Computed values

hybrid DFT (HSE06) predicts that an As vacancy near the pseudomorphic In0.5Al0.5As/In0.5Ga0.5As(001) interface (in the In0.5Ga0.5As, 6.6 Å away from interface 1, site bonded to 2 gallium and 2 indium atoms) (remark: one site in one model) has a spin-only total magnetic moment of the supercell, charge state -1 of 0.00 μ_B and a smallest Ga-In spacing across the vacancy for defect charge -1 of 2.83 Å.
hybrid DFT (HSE06) predicts that substitutional Si on the C site near the SiO2/4H-SiC(1-100) interface (in 4H-SiC, d = 0.7 Å from interface 1, site CN = 4 (Si)) (remark: one site in one model) has a spin-only total magnetic moment of the supercell, charge state +4 of 0.00 μ_B, a closest-neighbor bond length of the Si atom, to O, charge state +4 of 1.592 Å and an intrinsic atomic orbital (IAO) partial charge of Si in charge state +4 of 1.19 e.
hybrid DFT (HSE06) predicts that interstitial H near the Ge(001)/GeO2 interface (depth of 1.9 Å in amorphous GeO2 from interface 2, 1 O neighbor(s) in charge state +1, 1 Ge neighbor(s) in charge state -1) (remark: one site in one model; its rebonding leaves an atom further out short of a bond) has a spin-only total magnetic moment of the supercell, charge state -1 of 0.00 μ_B, a closest-neighbor bond length of the H atom, to Ge, charge state -1 of 1.514 Å and an intrinsic atomic orbital (IAO) partial charge of H in charge state -1 of -0.08 e.
hybrid DFT (HSE06) gives an O vacancy with added 2 H near the interface of orthorhombic Hf0.5Zr0.5O2(100) on amorphous Al2O3 (0.0 Å into the amorphous Al2O3 from interface 1) (remark: one site in one model) a spin-only total magnetic moment of the supercell, charge state 0 of 0.00 μ_B.
HSE06+D3(BJ) gives a V_O carrying 2 extra H atoms near the amorphous HfO2/single-layer WS2 interface (a-HfO2 side of interface 1, d = 1.1 Å) (remark: one site in one model) a spin-only total magnetic moment of the supercell, charge state 0 of 0.00 μ_B.
hybrid DFT (HSE06) gives complex of one oxygen vacancy and 2 hydrogen atoms near the a-La2O3/a-SiO2 interface (a-La2O3 side of interface 1, d = 0.5 Å) (remark: one site in one model; its depth differs with its charge) a spin-only total magnetic moment of the supercell, charge state 0 of 0.00 μ_B.
rev-vdW-DF2 on r²SCAN+rVV10 geometries gives one P atom on free-standing monolayer 1H-WS2 with two S vacancies, one in each face and as close as they can be (at the transition state for permeation) (remark: bonds of the sheet break open) a total spin moment Ms of 1 μ_B.
hybrid DFT (HSE06) gives F on N's site with added H near the interface of Al2O3 on GaN(0001) (depth 0.4 Å in the GaN, Ga-polar (0001) face against Al2O3, interface 1) (remark: one site in one model) a spin-only total magnetic moment of the supercell, charge state +3 of 0.00 μ_B.
hybrid DFT (HSE06) gives the Ga_As defect near the Al2O3-on-In0.5Ga0.5As(110) interface (3.1 Å into the In0.5Ga0.5As from interface 1, the upper (110) face of In0.5Ga0.5As against Al2O3, site bonded to 2 Ga + 2 In) (remark: one site in one model) a spin-only total magnetic moment of the supercell, charge state -2 of 0.00 μ_B, a Ga–Ga bond length, the shortest bond of the Ga atom, in charge state -2 of 2.342 Å and an intrinsic atomic orbital (IAO) partial charge of Ga in charge state -2 of -0.49 e.
hybrid DFT (HSE06) gives missing O atom with N added, near the boundary of amorphous Al2O3 on amorphous In3GaZn2O8 (a-In3GaZn2O8 side of interface 2, d = 6.7 Å) (remark: one site in one model; its depth differs with its charge) a spin-only total magnetic moment of the supercell, charge state +5 of 0.00 μ_B, a closest-neighbor bond length of the N atom, to O, charge state +5 of 1.190 Å and an intrinsic atomic orbital (IAO) partial charge of N in charge state +5 of 0.28 e.
hybrid DFT (HSE06) gives a regular Si atom (as a self-trapping site) near the interface of SiO2 on Si3N4 (z = 0.8 Å into a-SiO2 (z = 0 at interface 2), bonding neighbors: 1 N, 3 O) (remark: one site in one model) a spin-only total magnetic moment of the supercell, charge state -1 of 1 μ_B and a Hirshfeld spin on the main spin-bearing atom, Si, q = -1 of 0.56 μ_B.
hybrid DFT (HSE06) predicts that V_P near the interface of pseudomorphic In0.5Ga0.5P on GaAs(001) (in the In0.5Ga0.5P, 6.3 Å away from interface 1, site bonded to 2 gallium and 2 indium atoms) (remark: one site in one model) has a spin-only total magnetic moment of the supercell, charge state -3 of 0.00 μ_B and a smallest Ga-In spacing across the vacancy for defect charge -3 of 2.67 Å.